Simulation summary

- perovskite CaZrO3, (110) film at 0% biaxial strain, space group P-1, pseudocubic axes a ≤ b, single domain at 0 K and fixed strain: r²SCAN+rVV10 with PBEsol's Born charges and ε∞ (remark: not checked against measurements) through-thickness large-signal dielectric constant κ for a ±1 MV/cm field swing 44.1, change in out-of-plane polarization from 0 to 1 MV/cm 3.81 μC/cm2, stored energy density U (E = 1 MV/cm, out of plane) 1.90 J/cm³
- the aqueous cleavage of the Si-O bond of Si(CH3)3-OSiH3 (a cluster model of a low-k organosilicate) by H3PO4 with H3O⁺, 3 further explicit waters, etchant at 1 mol/L, its parts already together, direct path with no adduct: ωB97M-V/C-PCM//B3LYP-D4 (remark: this method missed its lab check; the change with temperature is unreliable) base-10 logarithm of the per-bond Eyring rate in s⁻¹ at 80 °C and a pre-associated etchant concentration of 1 mol L⁻¹ -1.3, base-10 logarithm of the per-bond Eyring rate in s⁻¹ at 160 °C and a pre-associated etchant concentration of 1 mol L⁻¹ -0.4
- gaseous SnHF, name: fluorohydridotin: binary-encounter-Bethe (BEB) theory on Hartree-Fock orbitals with an ωB97M-V threshold (remark: not checked against measurements) total cross section for ionization by electron impact at 70 eV 5.18 Å², total cross section for ionization by electron impact at 100 eV 4.98 Å², total cross section for ionization by electron impact at 200 eV 3.94 Å², total cross section for ionization by electron impact at 500 eV 2.33 Å², total cross section for ionization by electron impact at 1000 eV 1.42 Å²
- N-for-O substitution in amorphous Ga-Zn oxide with 1 Ga to every 1 Zn, at an O site originally bonded to Ga at 1.80 Å, Ga at 1.83 Å, Zn at 1.95 Å: DD-PBE0 (remark: a learned potential made the glass; not checked against measurements, and a related check on crystals missed; a single hole may be bound too weakly; one site in one model) effective electron–electron correlation energy U 0.69 eV
- Pca2₁ Hf0.5Zr0.5O2 with 6.25% Y on cation sites and 3.12% F on anion sites, stress-free, one quasi-random Hf15Zr15Y2O62F2 cell, single domain, axis 1 the long one and 3 along the polarization as counted from fluorite: DFT-PBEsol (remark: not checked against measurements) elastic tensor component C44 84 GPa, elastic tensor component C55 84 GPa, elastic tensor component C66 119 GPa
- SiH2Cl2 adsorbed on Si-terminated PtSi(011) (axes b < a < c): rev-vdW-DF2 (remark: this method missed its lab check on binding energies) ΔG_ads (harmonic approximation, 200 °C, 10 Pa) 0.80 eV, ΔG_ads (harmonic approximation, 300 °C, 10 Pa) 1.02 eV, ΔG_ads (harmonic approximation, 400 °C, 10 Pa) 1.25 eV
- free-standing (110) slab of tetragonal (P42/nmc) ZrO2 with 6 cation layers, indexed on a 3.6 × 3.6 × 5.2 Å cell, with 1 × (3 O replaced by 2 N) on each face per 26 Å² cell: r²SCAN+rVV10 (remark: not checked against measurements; it may have no barrier to the lower form; only metastable) average net cation charge from Bader analysis in cation layer 1, counted from the termination with the higher vacuum level 2.47 e, average net cation charge from Bader analysis in cation layer 2, counted from the termination with the higher vacuum level 2.59 e, average net cation charge from Bader analysis in cation layer 3, counted from the termination with the higher vacuum level 2.68 e, average net cation charge from Bader analysis in cation layer 4, counted from the termination with the higher vacuum level 2.68 e, average net cation charge from Bader analysis in cation layer 5, counted from the termination with the higher vacuum level 2.58 e, average net cation charge from Bader analysis in cation layer 6, counted from the termination with the higher vacuum level 2.41 e
- melt-quenched amorphous InGaZnO4 (quench rate 270 K/ps), O atom (of a hydroxyl; neighbours Zn at 1.95 Å (which has 4 O), Zn at 2.11 Å (5 O), In at 2.35 Å (5 O); H at 0.972 Å; 0.97 Å from the defect) at interstitial H (charge -1; as a hydroxyl; nearest metals Zn at 2.4 Å, Zn at 2.5 Å, In at 2.7 Å, In at 2.8 Å and Ga at 3.2 Å): HSE06 on r²SCAN geometries (remark: such values missed their lab check; a learned potential made the glass; metals trap two of the electrons, and in HSE06 such forms are almost never as stable as charge +1) oxygen-17 quadrupolar coupling C_Q -5.91 MHz, η (EFG) 0.30
- AlIn3As4 (space group P-43m, no. 215), Zn-on-In substitution, an ordered alloy: r²SCAN+rVV10 with HSE06 band edges + a hydrogenic model with r²SCAN's band mass (remark: spin-orbit coupling matters here, and is left out; this method missed its lab check) acceptor ionization energy (0/-) 0.04 eV, (0/-) CTL below the CBM 0.99 eV
- a-SiO2 slab with 4.1 surface OH per nm², reaction O-H* + HfCp(NMe2)3 → O-Hf(C5H5)(NMe2)2* + HNMe2 (HfCp(NMe2)3 = (cyclopentadienyl)tris(dimethylamido)hafnium) at a full inhibitor layer of methanesulfonic acid (bound by MeSO3H + OH* → CH3SO3* + H2O; 3.4 per nm²), less one molecule per cell,, 1.45 nm² cell: optB88-vdW//r²SCAN+rVV10 (remark: not checked against measurements; one patch of a glass that a learned potential made; the slab has a lower form) energy of the separated products relative to the separated reactants -0.80 eV
- SiO2 etching by aqueous HF2⁻ plus NH4⁺ (cluster Si(OH)F2-OSi(OH)3, Si-O bond broken), 3 further explicit waters, etchant at 1 mol/L, its parts already together, a second alternative to the lowest path found, associative path: ωB97M-V/SMD//B3LYP-D4 (remark: this method missed its lab check) overall free-energy barrier ΔG‡ (25 °C, largest climb from the reactants or any earlier minimum) 38.2 kJ mol⁻¹
- gaseous IrBr, name: iridium monobromide: binary-encounter-Bethe (BEB) theory on Hartree-Fock orbitals with an ωB97M-V threshold (remark: not checked against measurements; Hartree-Fock's electronic state may differ from DFT's) total electron-impact ionization cross section at the peak 10.4 Å², electron energy E_max at peak ionization cross section 66 eV